compound & space group & system & functional & remark & result \\
\hline
Hf6Nb2CrIn3 & Cmmm & - & PET-OMat-S (machine-learned potential) & - & lowest zone-center optical phonon frequency (negative if imaginary) 53.27 cm⁻¹ \\
Ti$_4$Bi$_2$Sb$_5$As & Amm2, No. 38 & under biaxial strain of -1.2% in the (010) plane & r2SCAN & - & unit cell dimension a 5.771 Å; lattice constant b 9.553 Å; unit cell dimension c 9.313 Å; crystallographic density D$_x$ 8.365 g/cm3; average nearest-neighbor distance 2.866 Å; min. Bi–1NN distance 2.809 Å \\
Ba3Au2Cd2As4 & P-3m1 & - & HSE06 & without LO-TO splitting & ω$_{max}$(Γ) 168 cm⁻¹ \\
HgSiPH & P3m1 & - & r2SCAN+rVV10 & - & unit cell dimension a 3.489 Å; unit cell dimension c 7.861 Å; crystallographic density D$_x$ 5.223 g/cm3; average nearest-neighbor distance 2.070 Å \\